Compound; Functional; Ru-C distance in the transition state (breaking bond) [Å]; Magnitude of the transition state's imaginary frequency (rigid slab) [cm-1]; Net Bader charge on the adsorbate in the transition state [e]; Zero-point correction to the forward barrier [eV]
dissociation step *Ru(C2H5)(CO)2 → *Ru(C2H5)(CO) + *CO on the (10-15) facet of Ru; rev-vdW-DF2; 2.14; 40; -0.73; -0.01